{"formula": "orthorhombic GaAl₂B₂P₄N", "sg": "Imm2", "xc": "r²SCAN", "average electron effective mass [mₑ]": 0.33}
{"formula": "trigonal In₃Cu₂Co₂Sb₃", "sg": "P3m1", "case": "Co-site Ru (next to 1 Cu, 1 In and 6 Sb), 1 out of 6", "xc": "HSE06", "remark": "doubtful: it includes the strain energy of another functional's geometry", "substitutional energy [eV]": -0.84}
{"formula": "monoclinic Zr₂CoSi₂", "sg": "C2/m", "xc": "PET-OMat-S (machine-learned potential)", "E_f [eV per atom]": -0.90}
{"formula": "trigonal Nb₄V₂C₃ (10-10) surface", "sg": "P31m", "case": "18.2 Å thick film", "xc": "HISS", "average DOS within approximately ±0.2 eV of the Fermi level [states/eV per atom]": 0.337}
{"formula": "orthorhombic Cu₂HgGeS₂Se₂", "sg": "Fmm2", "xc": "PBEsol", "K0 [GPa]": 72}
{"formula": "KFeAgF6", "sg": "C2", "case": "(100) surface, 11.8 Å film", "xc": "PBEsol", "remark": "doubtful: the cells may be in different spin or electronic states, so their differences needn't come from the stated change", "VBM depth below vacuum [eV]": 6.99}
{"formula": "InGeS3", "sg": "P-31m", "case": "sheet, 1 layer", "xc": "rVV10", "cleaving energy [J m-2]": 0.33}
{"formula": "tetragonal K₄SrCd₃Bi₄", "sg": "I-42m", "xc": "evGW0@r2SCAN", "theoretical energy band gap [eV]": 0.48}
{"formula": "Rh4Ni", "sg": "I4/mmm", "xc": "r²SCAN", "lattice parameter a [angstrom]": 2.678, "cell parameter along the c axis [angstrom]": 18.27}
{"formula": "trigonal PdTl₂F₆ (10-10) surface", "sg": "P-3m1", "case": "10.2 Å thick film", "xc": "HLE16", "electron affinity (EA) [eV]": 6.80}
{"formula": "monoclinic PdAgF₄", "sg": "P2₁/c", "xc": "r²SCAN", "closest atom–atom distance [angstrom]": 1.955}
{"formula": "rhombohedral ZrTi₄N₂", "sg": "R-3m", "case": "neutral Ti monovacancy (site 1 of 2), 28-atom supercell", "xc": "r²SCAN", "average DOS within approximately ±0.4 eV of the Fermi level [states/eV per atom]": 0.805}
{"formula": "monoclinic Sc₆Sb₃AsSe₂ (010) surface", "sg": "C2/m", "case": "11.8 Å thick film", "xc": "r²SCAN", "work function φ [eV]": 3.69}
{"formula": "orthorhombic Pu (001) surface", "sg": "Fddd", "case": "10.5 Å thick film", "xc": "PBEsol+SOC", "average DOS within approximately ±0.2 eV of the Fermi level [states/eV per atom]": 2.526}
{"formula": "rhombohedral Hf₅N₄ (10-11) surface", "sg": "R-3m", "case": "11.0 Å thick film", "xc": "PET-OMAD-S (machine-learned potential)", "remark": "doubtful: the cells may differ in a second way, such as a distortion that only some of them made, so their differences needn't come from the stated change", "specific surface energy [J m-2]": 2.26}
{"formula": "monoclinic La₅NO₂SeS₃", "sg": "Cm", "xc": "r²SCAN", "mean bond length at the S site for 3-fold coordination [angstrom]": 2.969, "mean bond length at the Se site for 3-fold coordination [angstrom]": 3.012}